Computed values

Within HSE06+D3(BJ), a near-interface hydrogen interstitial in a-SiO2/ML-MoS2 (0.4 Å inside 1L MoS2 from interface #1, 1 O neighbours at charge +1, 1 S neighbours at charge -1) (remark: one site in one model; its depth differs with its charge; this method missed its lab check) is found to have a +1/0 transition energy above the valence-band top of single-layer MoS2 of 1.55 eV, a (+1/0) defect level below EC of 1L MoS2 of 0.57 eV, a (+1/0) charge transition level above the VBM of amorphous SiO2 of 4.24 eV and a (+1/0) charge transition level below the CBM of amorphous SiO2 of 3.23 eV.